Calculated properties

| Formula | Space group | Case | Functional | Remark | Result | experimental value |
|---|---|---|---|---|---|---|
| BaF2 | P4/nmm, No. 129 | - | r²SCAN | - | enthalpy of formation -4.1 eV/atom | BaF2 (Fm-3m): formation enthalpy -1200 kJ/mol (298 K) |
| Sc2Bi | I4/mmm, No. 139 | - | r²SCAN | - | atomic volume 25 Å3/atom | - |
| AlGe2O5(OH) | Pnma | gap: G0W0, wavelength: 589, thickness: 500 | an independent-particle absorption spectrum (r2SCAN, shifted to G0W0's gap) | - | calculated energy of the absorption threshold above the fundamental gap 0.60 eV; n at 589 nm 1.80; birefringence (λ = 589 nm) 0.048 | - |
| BiAuSCl2 | Cmcm, No. 63 | - | HSE06 | - | calculated band-gap energy 2.2 eV | - |
| Ba3Mo2O2(PO4)4 | P-1, No. 2 | - | r2SCAN+U | the magnetic order is undecided | magnetic moment 0.1 μB/atom | - |
| α-PbO2-type MnF2 | - | - | r2SCAN+U | - | maximum altermagnetic spin splitting 0.20 eV; average altermagnetic spin splitting 0.029 eV; altermagnetic (AM) stabilisation energy ΔE = min(E_non-AM) − min(EAM) 5.5 meV per magnetic atom | - |
| HfZrI6 | P31m, No. 157 | - | r2SCAN+rVV10 | - | atomic volume 38 Å3/atom | - |
| Mn2CrHf2N5 | R3m, No. 160 | - | r2SCAN+rVV10 | - | enthalpy of formation -1.2 eV/atom | - |
| VCoNi3 | Cm, No. 8 | - | GGA-PBE | - | mass per unit volume 8.49 g/cm^3; decomposition energy (negative if stable) 71 meV atom⁻¹; cohesive energy per atom 5.07 eV/atom; N(EF) 1.33 per eV per atom | - |
| ThUC3 | I213 | - | GGA-PBE | - | mass per unit volume 11.70 g/cm^3; decomposition energy (negative if stable) 57 meV atom⁻¹; cohesive energy per atom 7.39 eV/atom; N(EF) 0.86 per eV per atom | - |
| CsLi(BF4)2 | P-4, No. 81 | - | r²SCAN | - | atomic volume 19 Å3/atom | - |
| Li2Ni3Si | P63/mmc, No. 194 | - | r²SCAN | - | G-modulus 55 GPa; E-modulus 142 GPa | - |